Calculated properties

r2SCAN shifted to the HSE06 gap run on Zn2SnGeN4 (Pmn21) finished: theoretical onset above band gap = 0.07 eV, onset of direct absorption at 10 per μm = 3.25 eV, direct absorption at 589 nm = 1.5 per μm, efficiency of an ideal solar cell 0.5 μm thick by direct absorption = 21.5 %
r2SCAN run on Pd3AuSb (C2/c) finished: formation energy = -0.28 eV per atom
HSE06 run on monoclinic C13H10CuN2O4 (P21, No. 4) finished: theoretical least direct gap = 3.97 eV
r2SCAN run on trigonal V4Mo2Cr3 (P-3m1, No. 164) finished: electrons per atom (filled shells, V 3d) = 3.9, band centre from the Fermi level (filled shells, V 3d) = -1.61 eV, electrons per atom (filled shells, Mo 4d) = 5.5, band centre from the Fermi level (filled shells, Mo 4d) = -2.22 eV, electrons per atom (filled shells, Cr 3d) = 5.1, band centre from the Fermi level (filled shells, Cr 3d) = -1.78 eV
r2SCAN run on tetragonal La5Ni2Au (I4/mcm, No. 140) finished: volume = 26.9 Å³ per atom
HSE06 run on monoclinic TlTaOBr4 (C2, No. 5) finished: theoretical least direct gap = 2.58 eV, theoretical band gap with spin-orbit coupling = 2.08 eV, theoretical least direct gap with spin-orbit coupling = 2.46 eV
r2SCAN run on Ba5Ag2Ga (I4/mcm) finished: formation energy = -0.24 eV per atom
r2SCAN run on Ca2Si3 (Cmcm) finished: colour CIELAB (L*) = 59, colour CIELAB (a*) = 18, colour CIELAB (b*) = -10, colour CIELAB (C*) = 21
r2SCAN run on Tutton salt Cs2Mg(SeO4)2·6H2O finished: elastic constant (C44) = 8.0 GPa, elastic constant (C55) = 12.3 GPa, elastic constant (C66) = 4.4 GPa, elastic constant (C15) = -4.8 GPa, elastic constant (C25) = 1.2 GPa, elastic constant (C35) = -3.3 GPa
r2SCAN+U run on Co3Cr3Te2O16 (Cm) finished: bulk over shear modulus = 1.66, longitudinal sound speed = 6.63 km/s, transverse sound speed = 3.83 km/s, mean sound speed = 4.25 km/s, Debye temperature = 574 K, minimum lattice thermal conductivity = 1.6 W/(m K)
r2SCAN run on monoclinic Y8P4Se3 (C2/m, No. 12) finished: mean Bader charge (Y) = 1.64 e, mean Bader charge (P) = -2.06 e, mean Bader charge (Se) = -1.62 e
HSE06 run on YMnInTe3 (P21/m) finished: theoretical band gap = 1.17 eV